We ran r²SCAN+rVV10 on GaVI2Cl in Cmcm (remark: the magnetic order is undecided) and found that its magnetic moment is 0.60 μB/atom. When rhombohedral K2Sn2O3 is calculated with r2SCAN, the magnetic moment is 0.00 μB/atom. We ran r²SCAN+rVV10 on CsZr8W60Bi8 in Cmmm and found that its magnetic moment is 0.00 μB/atom. When Na3Dy4AgCu24O32 in Im-3 is calculated with r²SCAN+U (remark: 4f moments left out), the magnetic moment is 0.00 μB/atom. We ran r2SCAN on Zr2SbO2 in I4/mmm and found that its magnetic moment is 0.00 μB/atom. When NaLiO in P4/nmm is calculated with r2SCAN, the magnetic moment is 0.00 μB/atom. We ran r2SCAN on Ba3SrTi4O12 in I4mm and found that its magnetic moment is 0.00 μB/atom. We ran r2SCAN on W2FeB2 in Immm (remark: the magnetic order is undecided) and found that its magnetic moment is 0.31 μB/atom. We ran HSE06 on NbGaSi in Fdd2 and found that its magnetic moment is 0.00 μB/atom. We ran r2SCAN on CaLaTaO4F2 in P-1 and found that its magnetic moment is 0.00 μB/atom. We ran r2SCAN on TiMoGa6 in Cmmm and found that its magnetic moment is 0.00 μB/atom. We ran r²SCAN+D4 on Si3SbAs3 in C2/m and found that its magnetic moment is 0.00 μB/atom.